First-principles data

Crystal, Symmetry, Method, Result
Cs3Pb2US6, C2/m, r²SCAN+rVV10 shifted to the HSE06 gap, computed onset above band gap 0.48 eV; onset of direct absorption at 10 per μm 3.12 eV; direct absorption at 589 nm 0.00 per μm; efficiency of an ideal solar cell 0.5 μm thick by direct absorption 7.4 %
triclinic PtC10N2H8Cl2F2, P-1, r²SCAN+rVV10, "electrons per atom (filled shells, C 2p) 2.7; band centre from the valence band top (filled shells, C 2p) -5.70 eV; electrons per atom (filled shells, Cl 3p) 5.5; band centre from the valence band top (filled shells, Cl 3p) -2.23 eV; electrons per atom (filled shells, F 2p) 5.3; band centre from the valence band top (filled shells, F 2p) -6.57 eV"
K3PdF6, P21/c, r2SCAN, gap slope with pressure -23.2 meV/GPa; computed gap slope with log volume 0.88 eV; computed least direct gap slope with log volume 0.87 eV; log moment slope with log volume -0.01; hydrostatic bulk modulus 37.9 GPa
monoclinic MoWCa2O6, C2/m, r²SCAN+U, nearest neighbours (W–O) 1.92 Å; nearest neighbours (Mo–O) 2.09 Å; nearest neighbours (Ca–O) 2.36 Å